{"formula": "GaIn2Cu3Se6", "sg": "P-4m2", "case": "neutral In-on-Cu antisite (site 2 of 2), cell size N_atoms = 24", "xc": "LDA", "net spin moment of the cell [μB]": 0.001, "largest spin moment on one atom [μB]": 0.000}
{"formula": "NbTaO5", "sg": "Pmc21", "case": "N dopant on an O site (site 1 of 5), x_N = 5%", "xc": "PBEsol", "net spin moment of the cell [μB]": 1, "largest spin moment on one atom [μB]": 0.664}